compound & space group & system & method & remark & substitution energy [eV] \\
\hline
Ga$_3$Ti$_{10}$As$_3$ & P$\bar{6}$2m, #189 & Nb$_{\mathrm{Ti}}$ center (next to 2 As, 3 Ga and 10 Ti), 1/20 substitution & SevenNet-l3i5 (machine-learned potential) & - & 0.30 \\
WNb$_2$TaS$_8$ & Pmm2, #25 & Cl$_{\mathrm{S}}$ center (next to 1 Nb and 2 Ta), 1/16 substitution & SCAN+rVV10 & doubtful: it includes the strain energy of another functional's geometry & -0.87 \\
B2 RuAl & Pm-3m & In substituting for Ru, 1 in 16 & PET-MAD-S 1.6 (machine-learned potential) & - & 1.03 \\
hexagonal Ti$_5$Si$_3$ & - & Cd$_{\mathrm{Si}}$ center, 1/12 substitution & TM & doubtful: it includes the strain energy of another functional's geometry & 3.20 \\
ZnBeS$_2$ & Pna2$_1$, #33 & Al$_{\mathrm{Zn}}$ center, 1/8 substitution & r²SCAN+D3(BJ) & - & 1.89 \\
L10 CuAu & - & Mo$_{\mathrm{Au}}$ center, 1/16 substitution & r2SCAN & - & 1.71 \\
Mo$_6$Ti$_2$CN$_3$ & C2, #5 & O$_{\mathrm{N}}$ center (next to 6 Mo), 1/9 substitution & HSE06 & doubtful: it includes the strain energy of another functional's geometry & -0.73 \\
Al$_5$Ag$_3$ & P4mm, #99 & Pb$_{\mathrm{Al}}$ center (site 5 of 5), 1/20 substitution & SOGGA & - & 1.32 \\
SnGaY$_2$Ge & P2$_1$/m, #11 & Cd$_{\mathrm{Ga}}$ center, 1/6 substitution & mBEEF & doubtful: it includes the strain energy of another functional's geometry & 0.94 \\
In$_6$AsSb$_5$ & P1, #1 & Cd$_{\mathrm{In}}$ center (site 3 of 6), 1/18 substitution & HSE06 & doubtful: it includes the strain energy of another functional's geometry & 0.76 \\
Zn$_3$Pt$_{12}$Nb & P4/mmm, #123 & Au$_{\mathrm{Pt}}$ center (site 1 of 5), 1/24 substitution & PET-MAD-S 1.6 (machine-learned potential) & - & 1.16 \\
SnPt$_3$La$_2$Si$_4$ & C222, #21 & Pb$_{\mathrm{Si}}$ center (site 2 of 3), 1/12 substitution & mBEEF & doubtful: it includes the strain energy of another functional's geometry & 1.98 \\
PdTa & P4/nmm, #129 & Al$_{\mathrm{Ta}}$ center, 1/16 substitution & MACE-MPA-0 (machine-learned potential) & - & -0.35 \\
In$_2$PAs & Cm, #8 & C$_{\mathrm{P}}$ center (site 1 of 4), 1/8 substitution & MACE-MPA-0 (machine-learned potential) & - & 2.81 \\
kesterite ZnCu$_2$GeTe$_4$ & - & Sn$_{\mathrm{Zn}}$ center, 1/4 substitution & r2SCAN & doubtful & 1.76 \\
Sr2Mg2SiGe & P4mm & Pb substituting for Mg, 1 in 8 & HSE06 & - & 1.39 \\
Cd$_2$OsC$_6$N$_6$ & P$\bar{3}$1m, #162 & S$_{\mathrm{N}}$ center, 1/18 substitution & HSE06 & doubtful: it includes the strain energy of another functional's geometry & 2.46 \\
Au$_3$La$_3$Sb$_4$ & I$\bar{4}$3d, #220 & Bi$_{\mathrm{Sb}}$ center, 1/16 substitution & vdW-DF & doubtful: it includes the strain energy of another functional's geometry & 0.32 \\
NbTaSi$_2$P$_2$ & P4mm, #99 & S$_{\mathrm{P}}$ center (next to 4 Nb, 4 P and 1 Ta), 1/16 substitution & r2SCAN & - & -0.18 \\
RuMnCaSi$_2$ & I$\bar{4}$m2, #119 & Ga$_{\mathrm{Si}}$ center, 1/10 substitution & r2SCAN & - & 0.79 \\
ZnGaInO$_4$ & R3m, #160 & Re$_{\mathrm{Ga}}$ center, 1/4 substitution & PBEsol & - & 4.87 \\
cubic double perovskite TaAlSr$_2$O$_6$ & - & Sb$_{\mathrm{Al}}$ center, 1/4 substitution & LAK & doubtful: it includes the strain energy of another functional's geometry & 8.02 \\
BiAuKRb & Ama2, #40 & Te$_{\mathrm{Bi}}$ center, 1/8 substitution & PBEsol & doubtful & -0.47 \\
Y5Se5S2 & C2/m & Te substituting for S, 1 in 6 & PBEsol & - & 1.62 \\